First-principles data

formula & symmetry & method & result \\
\hline
monoclinic TlCuPSe$_{3}$ & P2$_{1}$/c & r2SCAN & m$_{e}$* at 8° from a 0.45 m_0; electron mass parallel to the b-axis 0.68 m_0; effective electron mass at 8° to the ab-plane normal 0.69 m_0 \\
monoclinic MgV$_{2}$Ir$_{3}$Sb$_{3}$ & Cc & r2SCAN & effective electron mass at 16° to the ab-plane normal 0.88 m_0; electron mass parallel to the b-axis 1.0 m_0; m$_{e}$* at 16° from a 1.4 m_0 \\
trigonal NiSnCl$_{6}$ & P-31c & r2SCAN+U+rVV10 & ab-plane effective electron mass 2.2 m_0; electron effective mass along [001] 1.6 m_0 \\
hexagonal TlPuO$_{2}$(CO$_{3}$) & P6$_{3}$/mmc & r2SCAN & ab-plane effective electron mass 7.8 m_0; electron effective mass along [001] 38 m_0 \\
monoclinic Rb$_{2}$YNpSe$_{4}$ & P2/m & r2SCAN+rVV10 & electron mass parallel to the b-axis 0.36 m_0; m$_{e}$* at 7° from a 0.55 m_0; effective electron mass at 7° to the ab-plane normal 0.74 m_0 \\
Be2(BO3)Br & R-3c & r2SCAN & ab-plane effective electron mass 0.48 m_0; electron effective mass along [001] 0.43 m_0 \\
monoclinic Na$_{2}$Si$_{3}$O$_{7}$ & C2/c & r2SCAN & electron effective mass in a direction tilted 9 degrees from the c axis 0.44 m_0; electron effective mass at 9° from the normal to the bc plane 0.46 m_0; electron mass parallel to the b-axis 0.47 m_0 \\
tetragonal MgZnO$_{2}$ & I-42d & r2SCAN & ab-plane effective electron mass 0.31 m_0; electron effective mass along [001] 0.31 m_0 \\